Computed values

At the HSE06 ΔSCF on r2SCAN geometries level, a Zn atom (neighbours O at 1.92, 1.96 and 1.97 Å; H at 1.78 Å; nearest metal Ga at 2.97 Å; 1.78 Å from the defect) at an O vacancy holding one H (charge +1; as H on metal; the missing O was bonded to 2 In and 2 Zn; nearest metals Zn at 2.0 Å, Zn at 2.0 Å, In at 2.1 Å, Zn at 3.2 Å and Ga at 3.3 Å) in amorphous InGaZnO4 (cooled at 270 K/ps) (remark: not checked against measurements; a learned potential made the glass; includes a lasting rearrangement of the glass; without the cell's charged background, about 0.2 eV higher per unit of positive charge) shows a zinc 2p core-level binding energy minus its mean value in the film without defects of -0.08 eV.